At the DFT-HSE06 level, a W interstitial defect (W_i) in monoclinic hafnium dioxide (chemical potentials referenced to the elemental phases) (remark: a lower state may be missing; a hybrid suits this metal reservoir poorly; not checked against measurements) shows an E_form (EF at midgap) of 5.03 eV, an energetically most favorable charge state, Fermi level halfway between VBM and CBM of 3 e, an E_form at the VBM (q = +5) of -7.67 eV, an E_form at the VBM (q = +4) of -5.80 eV, an E_form at the VBM (q = +3) of -3.50 eV and an E_form at the VBM (q = +2) of -0.36 eV.
At the ωB97M-V/SMD//B3LYP-D4 level, TS1 for Si–N bond cleavage in Si(OH)3–NH2 (silicon nitride cluster model) by OH⁻ in water (4 further explicit waters, etchant at 1 mol/L, associative path; at this point: Si-O forms and H transfer) shows a Si-N Wiberg bond order (bond to the leaving group) of 0.75, an intrinsic atomic orbital (IAO) charge on the Si center of 1.86 e, an IAO charge q(N) of the leaving atom of -1.03 e and a WBI(Si–O, forming) of 0.18.
According to PBEsol (partly with r2SCAN force constants) + T-matrix and Boltzmann transport, a Ca dopant on a Si site (CaSi) in beta-trisilicon tetranitride (-2 charge state, 1 × 10²⁰ defects per cm³, excluding phonon scattering by free carriers) (remark: the same calculation in r2SCAN missed its lab check on dopants that give free carriers; this method makes the pure crystal's conductivity far too high) has an average phonon-defect scattering rate at 2 THz due to the mass difference only of 0.030 ns⁻¹, an average phonon-defect scattering rate at 3 THz due to the mass difference only of 0.19 ns⁻¹, an average phonon-defect scattering rate at 4 THz due to the mass difference only of 0.50 ns⁻¹, an average phonon-defect scattering rate at 6 THz due to the mass difference only of 4.5 ns⁻¹, an average phonon-defect scattering rate at 8 THz due to the mass difference only of 9.9 ns⁻¹ and an average phonon-defect scattering rate at 12 THz due to the mass difference only of 11 ns⁻¹.
At the a mean-field microkinetic model on optB88-vdW//rev-vdW-DF2 (worse than guessing on published processes) level, thermally driven atomic layer deposition of NiSi2 on the Si termination of NiSi2(111) by alternating exposure to Ni(iPr-DAB)2 and then SiH2Cl2 (doses: 10 Pa for 2 s then 100 Pa for 10 s, with 5 s purges, iPr-dad: 1,4-diisopropyl-1,4-diazabutadiene) (remark: this model missed its lab check; growth from the precursor alone may be false; the model has no sink for the precursor's carbon, so any that stays limits growth; some by-products' volatility is assumed; saturation is unsure, as dense layers rebuild the surface; unlimited, CVD-like growth from an endless supply of gas, with solid C favoured) shows a net Ni loading per cycle at T = 400 °C of 1.1 atoms/nm² and a net Si loading per cycle at T = 400 °C of 2.2 atoms/nm².
At the LAK on r2SCAN geometries level, a Zn atom (with a share of the trapped electrons; neighbours O at 1.96 and 2.01 Å; nearest metal Ga at 2.51 Å; 1.53 Å from the defect) at an O vacancy (charge 0; the missing O was bonded to 1 In, 2 Ga and 1 Zn; nearest metals Zn at 1.5 Å, Ga at 1.7 Å, Ga at 2.3 Å, In at 2.4 Å and Ga at 3.7 Å) in amorphous InGaZnO4 of low density (5.53 g/cm³) (remark: such values missed their lab check; a learned potential made the glass) shows a ⁶⁷Zn NMR quadrupolar coupling parameter C_Q of 35.0 MHz and an electric-field-gradient (EFG) asymmetry η of 0.37.
At the rev-vdW-DF2 on r2SCAN+rVV10 geometries level, single Sr atom on freestanding 1H-phase WS2 monolayer with two S vacancies on opposite faces at nearest sites (remark: not checked against measurements) shows an out-of-plane migration barrier through the layer from the landing site of 8.33 eV.
At the HSE06 on r2SCAN geometries level, an O atom (bonded to 2 In and 2 Ga; 3.33 Å from the defect) at interstitial H (charge +1; as a hydroxyl; nearest metals Ga at 2.4 Å, Ga at 2.4 Å, In at 2.9 Å, In at 3.1 Å and Ga at 3.1 Å) in amorphous InGaZnO_x (In/Ga/Zn molar ratio 2/2/1) (remark: such values missed their lab check; a learned potential made the glass) shows a ¹⁷O QCC (C_Q) of 4.41 MHz.
At the scalar-relativistic Hartree-Fock level, the Na + Nb system (two neutral atoms in free space) (b = 0 trajectory on the lowest electronic state found, as a function of relative translational energy) (remark: not checked against measurements) shows a minimum internuclear distance at a collision energy of 1 eV of 2.363 Å, a minimum internuclear distance at a collision energy of 3 eV of 1.995 Å, a minimum internuclear distance at a collision energy of 10 eV of 1.574 Å, a minimum internuclear distance at a collision energy of 30 eV of 1.278 Å, a minimum internuclear distance at a collision energy of 100 eV of 0.960 Å and a minimum internuclear distance at a collision energy of 300 eV of 0.700 Å.
According to DFT-r2SCAN, the Au–vacancy pair moving on the Ti sublattice in hcp titanium (path: the lowest for long-range travel within one plane) (remark: a rival form or path lies close; the same calculation in PBEsol missed its lab check) has a migration volume (positive if pressure raises the barrier) of 0.4 Å^3, a rate of change of the diffusion barrier with equibiaxial tensile strain in the (001) plane of -61 meV/%, a min. dE_m/dε over orientations (uniaxial stress ∥ [100], tensile ε > 0) of -58 meV/% and an upper limit over orientations of the slope of hopping barrier versus tensile strain, uniaxial loading along [100] of 59 meV/%.
According to HSE06-D3//r2SCAN+rVV10, HNEt2 adsorbed on fluorinated α-Al2O3(0001), with 15.3 bridging F per nm² (intact molecule, surface coverage 0.73 nm^-2) (remark: not checked against measurements) has a binding energy to the surface (negative if bound) of -0.46 eV.
At the ωB97X-D3(BJ) level, gaseous RhCp(chd) (name: (1,3-cyclohexadiene)(cyclopentadienyl)rhodium) shows a net Hirshfeld charge on the Rh atom of 0.33 e, a sum of Hirshfeld atomic charges over the C5H5 ligand of -0.15 e and a Hirshfeld charge on the 1,3-cyclohexadiene ligand of -0.18 e.
According to r2SCAN+rVV10, tricarbonyl(trimethylenemethane)ruthenium adsorbed on a full inhibitor layer of (dimethylamino)trimethylsilane (bound by SiMe3(NMe2) → SiC5H14N* + ½ H2; 2.0 per nm²), less one molecule per cell, on bare Mo(110) (1.54 nm² cell) (remark: the adsorbed molecule has taken so much charge that it has all but reacted) has a shortest O–Mo distance between the molecule and the surface (O in the molecule, Mo in the surface) of 2.10 Å, a shortest C–Mo distance between the molecule and the surface (C in the molecule, Mo in the surface) of 2.14 Å, a z(Ru, precursor) − z(top heavy atom, undisturbed layer) of -2.4 Å and a Bader charge of the adsorbate of -3.17 e.
At the DFT-PBEsol level, tetragonal ScNi2Si2 (I4/mmm, no. 139) (r2SCAN-relaxed structure) shows a product of bulk resistivity and electron mean free path for current along a, with constant mean free path of 11.2 ×10⁻¹⁶ Ω m², a ρλ along the c axis at constant λ of 6.57 ×10⁻¹⁶ Ω m² and a product of bulk resistivity and electron mean free path ρ0λ (constant λ, conductivity averaged over directions) of 9.08 ×10⁻¹⁶ Ω m².
According to rev-vdW-DF2, solid Ru(C5Me5)(C5H7N2) (C5H7N2 has SMILES Cc1cc(C)[n-]n1) (molecular crystal structure, sp. gr. P212121, primitive cell containing 4 f.u.) (remark: this method missed its lab check on differences between like compounds) has a zero-point energy change on sublimation of -5.6 kJ/mol.
According to scalar-relativistic ωB97M-V, the K + I system (two neutral atoms in free space) (lowest electronic state found, relative to the separated-atom limit) (remark: not checked against measurements) has a pair potential V(r) at r = 2 Å of 4.199 eV, a pair potential V(r) at r = 2.2 Å of 0.327 eV, a pair potential V(r) at r = 2.4 Å of -1.798 eV and a pair potential V(r) at r = 2.6 Å of -2.888 eV.
According to r2SCAN+rVV10, H2O adsorbed on a full inhibitor layer of pivalic acid (bound by tBuCOOH + OH* → C5H9O2* + H2O; 2.8 per nm²) on a-SiO2 (4.1 OH/nm²) (simulation cell cross-section 1.45 nm²) (remark: this method missed its lab check on layers' densities and losses; one patch of a glass that a learned potential made; the slab has a lower form) has a molecular adsorption energy (negative if bound) of -0.50 eV.